When MgTe2Zn (No. 156) (+1.2% biaxial strain in the (0001) plane) is calculated with DFT (LDA), the hole mass (harmonic mean over directions) is 0.305 m_e, the energy relative to the unstrained cell is 2.204 meV/atom and the mean in-plane stress, positive in tension is 0.953 GPa. When C4CoPr2 (No. 72) is calculated with DFT (PBE), the lattice constant a is 7.515 Å, the lattice constant b is 10.35 Å and the lattice constant c is 5.284 Å. When N2TaZr (No. 156) is calculated with optB88-vdW, the density of states within about 0.2 eV of the Fermi level is 0.734 states/eV per atom and the mean Fermi velocity is 2.842 10⁵ m/s. We ran PBE+D3(BJ) on GaB5N3Sb3 (C2) (at 3 GPa) (remark: doubtful: the gap is so narrow that the bands may be inverted) and found that its electron effective mass is 0.47 m_e. We ran DFT (PBEsol) on Ge5N8Si (No. 6) (-2% biaxial strain in the (010) plane) and found that its lattice constant a is 7.809 Å, its lattice constant b is 3.083 Å, its lattice constant c is 7.824 Å, its density is 5.118 g/cm³, its mean distance to the nearest neighbour is 1.790 Å and its shortest distance from Si to its first shell of neighbours is 1.715 Å. We ran DFT (PBEsol) on BiH2O4Y (No. 6) and found that its density is 6.510 g/cm³, its mean distance to the nearest neighbour is 1.637 Å, its lattice constant a is 4.332 Å, its lattice constant b is 3.649 Å, its lattice constant c is 6.184 Å and its β of the conventional cell is 108.3 °. We ran PBE+U on Rb3Cr2F9 (P63/mmc) and found that its volume is 17 Å³/atom. We ran DFT (PBEsol) on MgGeO3 (C2/m) (+1% biaxial strain in the (001) plane) and found that its hole mass (harmonic mean over directions) is 2.916 m_e, its energy relative to the unstrained cell is 1.604 meV/atom and its mean in-plane stress, positive in tension is 2.647 GPa. We ran DFT (PBEsol) on CoGeTi (No. 189) (+0.8% biaxial strain in the (0001) plane) and found that its lattice constant a is 6.136 Å, its lattice constant c is 3.685 Å, its density is 7.438 g/cm³, its mean distance to the nearest neighbour is 2.444 Å, its shortest distance from Ti to its first shell of neighbours is 2.592 Å and its longest distance from Ti to its first shell of neighbours is 3.158 Å. Experiment gives unstrained CoGeTi (Fe2P type, hexagonal, P-62m) a = 6.222, c = 3.727 Å (X-ray diffraction). When V (Im-3m) is calculated with DFT (LDA), the density of states within about 0.2 eV of the Fermi level is 1.658 states/eV per atom, the mean Fermi velocity is 4.264 10⁵ m/s, the shear modulus (Hill average) is 24.06 GPa, the Young's modulus (Hill average) is 69.51 GPa, the elastic constant C11 is 313.9 GPa and the elastic constant C12 is 157.7 GPa. In experiments on it, the shear modulus is 46.4 GPa, the Young's modulus is 127.6 GPa (A2), the C11 is 227.95 GPa (cubic, single crystal, 300 K) and the C12 is 118.7 GPa (bcc, single crystal, 298 K). When a two-dimensional crystal of CdH4MgO4 is calculated with DFT (r2SCAN), the electron effective mass is 0.55 m_e. We ran DFT (PBE) on C4MoW3 (No. 38) (+1.5% uniaxial strain along [100]) and found that its lattice constant a is 2.966 Å, its lattice constant b is 5.673 Å, its lattice constant c is 10.07 Å, its density is 13.64 g/cm³, its mean distance to the nearest neighbour is 2.201 Å and its shortest distance from W to its first shell of neighbours is 2.197 Å. We ran PET-OMat-S (machine-learned potential) on BiGeSbSe4 (No. 119) (at 3 GPa) and found that its volume is 26 Å³/atom. We ran DFT (PBEsol) on Nb (Im-3m) and found that its density is 8.808 g/cm³, its mean distance to the nearest neighbour is 2.834 Å, its lattice constant a is 3.272 Å and its mean distance from the Nb site to its 8 nearest neighbours is 2.834 Å. Experimentally, it has a density of 8.578 g/cm³ (bcc, single crystal) and a = 3.295 Å (bcc (A2)). We ran DFT (LDA) on Al2La3O9Ru (No. 65) (remark: doubtful: it includes the strain energy of another functional's geometry) and found that its formation energy is -3.3 eV/atom. We ran PET-MAD-S 1.6 (machine-learned potential) on S3Se5Zr4 (No. 156) (remark: doubtful: it includes the strain energy of another functional's geometry) and found that its formation energy is -1.7 eV/atom.